We ran r2SCAN+rVV10//rev-vdW-DF2 on SiHCl3 adsorbed on Co/Si-terminated CoSi(100) (remark: the same calculation in rev-vdW-DF2 missed its lab check on binding energies; a pose with a barely broken bond is lower; some starts fell apart, so it may be short-lived; the slab's lower magnetic state isn't used) and found that its ΔG_ads (harmonic approximation, 200 °C, 10 Pa) is 0.00 eV, its ΔG_ads (harmonic approximation, 300 °C, 10 Pa) is 0.25 eV and its ΔG_ads (harmonic approximation, 400 °C, 10 Pa) is 0.50 eV. We ran r2SCAN+rVV10//rev-vdW-DF2 on Al(CH3CH(CH3)O)Cl2/Al3Ti(110) (Al-terminated) (remark: the same calculation in rev-vdW-DF2 missed its lab check on binding energies) and found that its ΔG_ads (harmonic approximation, 200 °C, 10 Pa) is -1.40 eV, its ΔG_ads (harmonic approximation, 300 °C, 10 Pa) is -1.11 eV and its ΔG_ads (harmonic approximation, 400 °C, 10 Pa) is -0.83 eV. When MoOI4 adsorbed on the Si-terminated (112) surface of tetragonal MoSi2 is calculated with rev-vdW-DF2 (remark: this method missed its lab check on binding energies; the surface itself rearranges; some starts fell apart, so it may be short-lived), the ΔG_ads (harmonic approximation, 200 °C, 10 Pa) is -2.63 eV, the ΔG_ads (harmonic approximation, 300 °C, 10 Pa) is -2.33 eV and the ΔG_ads (harmonic approximation, 400 °C, 10 Pa) is -2.04 eV. We ran optB88-vdW//rev-vdW-DF2 on cyclo[CH2CH2CH2CH2CH2CH2CH2CH2] adsorbed on Si-terminated IrSi(011) (axes b < a < c) (remark: the same calculation in rev-vdW-DF2 missed its lab check on binding energies) and found that its ΔG_ads (harmonic approximation, 200 °C, 10 Pa) is 0.44 eV, its ΔG_ads (harmonic approximation, 300 °C, 10 Pa) is 0.69 eV and its ΔG_ads (harmonic approximation, 400 °C, 10 Pa) is 0.93 eV. When PhEt adsorbed on Ru(10-11) (PhEt: ethylbenzene) is calculated with optB88-vdW//rev-vdW-DF2 (remark: the same calculation in rev-vdW-DF2 missed its lab check on binding energies), the ΔG_ads (harmonic approximation, 200 °C, 10 Pa) is -1.20 eV, the ΔG_ads (harmonic approximation, 300 °C, 10 Pa) is -0.89 eV and the ΔG_ads (harmonic approximation, 400 °C, 10 Pa) is -0.60 eV. When PF3 adsorbed on Mo/N-terminated β-Mo2N(001) is calculated with r2SCAN+rVV10//rev-vdW-DF2 (remark: the same calculation in rev-vdW-DF2 missed its lab check on binding energies; some starts fell apart, so it may be short-lived), the ΔG_ads (harmonic approximation, 200 °C, 10 Pa) is -0.58 eV, the ΔG_ads (harmonic approximation, 300 °C, 10 Pa) is -0.33 eV and the ΔG_ads (harmonic approximation, 400 °C, 10 Pa) is -0.08 eV. When Mo((CH3)3CN)2(N(CH3)2)2 adsorbed on Si-terminated Mo3Si(110) is calculated with r2SCAN+rVV10//rev-vdW-DF2 (remark: the same calculation in rev-vdW-DF2 missed its lab check on binding energies), the ΔG_ads (harmonic approximation, 200 °C, 10 Pa) is -1.38 eV, the ΔG_ads (harmonic approximation, 300 °C, 10 Pa) is -0.97 eV and the ΔG_ads (harmonic approximation, 400 °C, 10 Pa) is -0.57 eV. When the C2H2/W(110) adsorption system is calculated with r2SCAN+rVV10//rev-vdW-DF2 (remark: the same calculation in rev-vdW-DF2 missed its lab check on binding energies), the ΔG_ads (harmonic approximation, 200 °C, 10 Pa) is -3.75 eV, the ΔG_ads (harmonic approximation, 300 °C, 10 Pa) is -3.49 eV and the ΔG_ads (harmonic approximation, 400 °C, 10 Pa) is -3.23 eV.